{"formula": "Fr2TaCl6", "sg": "Fm-3m", "case": "(111) surface, 6.0 Å film", "xc": "DFT (PBEsol)", "surface energy [J/m2]": 0.1}
{"formula": "Sc5Ir4Ga", "sg": "P4/mmm, No. 123", "case": "neutral Sc antisite on the Ir site (Sc(Ir)) (site 1 of 2), 40-atom cell", "xc": "DFT (PBEsol)", "largest spin moment on one atom [μB]": 0.118}
{"formula": "Pd2InS3", "sg": "P-3m1, No. 164", "case": "C incorporated on the S sublattice (C(S)), 1 in 18", "xc": "DFT (PBEsol)", "substitution energy [eV]": 3.6}
{"formula": "barium metavanadate (BaV2O6)", "sg": "P21/c, No. 14", "case": "(010)-oriented surface, 7.9 Å film", "xc": "DFT (r2SCAN)", "electron affinity [eV]": 3.9}
{"formula": "MgZn3SSe3 (010)", "sg": "Cm, No. 8", "case": "8.0 Å film", "xc": "hybrid DFT (HSE06)", "calculated band gap [eV]": 3.4}
{"formula": "L12 FePd3", "sg": "Pm-3m", "case": "Si substituting for Pd, 1 in 24", "xc": "DFT (PBEsol)", "substitution energy [eV]": -1.1}
{"formula": "Mg6Pd5Sn", "sg": "C2/m, No. 12", "case": "neutral N interstitial (N(i)), 24-atom cell, from the pure elements", "xc": "DFT (LDA)", "remark": "doubtful: it includes the strain energy of another functional's geometry", "formation energy [eV]": -0.3}
{"formula": "BaGa5", "sg": "P6/mmm", "xc": "DFT (r2SCAN)", "formation energy [eV/atom]": -0.3}
{"formula": "Mo6PtGa", "sg": "Pm-3, No. 200", "case": "neutral Mo antisite on the Ga site (Mo(Ga)), 32-atom cell", "xc": "DFT (PBEsol)", "density of states within about 0.4 eV of the Fermi level [states/eV per atom]": 0.705}
{"formula": "Mg2PtSn", "sg": "P63/mmc", "case": "(11-20) surface, 11.5 Å film", "xc": "r2SCAN+SOC", "remark": "doubtful", "density of states within about 0.2 eV of the Fermi level [states/eV per atom]": 0.224}
{"formula": "Hf2PtSi2", "sg": "P4/mbm, No. 127", "case": "neutral vacancy on the Pt sublattice (V(Pt)), 40-atom cell", "xc": "r2SCAN+D3(BJ)-ATM", "density of states within about 0.4 eV of the Fermi level [states/eV per atom]": 0.348}
{"formula": "MgZnAl4O8", "sg": "R3m, No. 160", "case": "neutral vacancy on the Mg sublattice (V(Mg)), 56-atom cell, from the pure elements", "xc": "DFT (r2SCAN)", "formation energy [eV]": 9.0}